DFT results

Calculations on CoFe4Sb4 (space group I4/m) with r2SCAN meta-GGA yield a net moment of 1.30 μB per atom.

With MGGAC, we obtain for CoInSc2 (space group P4/mmm) (remark: doubtful) a net moment of 0.25 μB per atom.

Calculations on FeMn2Ni8Pt (space group Cm) (-1.6% biaxial strain in the (100) plane) with r2SCAN meta-GGA yield a net moment of 1.35 μB per atom.

Calculations on FeMnCo2Pt8 (space group P-31m) (on the lattice of FeMnCo2Ni8) with HSE06 hybrid DFT yield a net moment of 1.05 μB per atom.

With vdW-DF-cx, we obtain for Fe3Ti2W (space group P4/mmm) a net moment of 0.29 μB per atom.

Calculations on O2Pu2Se (space group P-3m1) with TASK yield a net moment of 2.00 μB per atom.

Calculations on Ca2CrO4 (space group I4/mmm) (spins alternating (001) planes) with r2SCAN meta-GGA yield a net moment of 0.00 μB per atom.

Calculations on AlB2V2 (space group Cmmm) with PBEsol+SOC yield a net moment of 0.19 μB per atom.

Calculations on BaFeLaO4 (space group I4mm) with HSE06 hybrid DFT yield a net moment of 0.71 μB per atom.

Calculations on Hf2Ir2Co2InPb (space group P-4m2) with TPSS yield a net moment of 0.38 μB per atom.

Calculations on Co2FeMnNi (space group Fmm2) (+1.2% biaxial strain in the (001) plane) with r2SCAN meta-GGA yield a net moment of 1.99 μB per atom.

Calculations on Co5PbGe (space group P4/mmm) with r2SCAN meta-GGA (remark: doubtful: the cell isn't fully relaxed) yield a net moment of 1.12 μB per atom.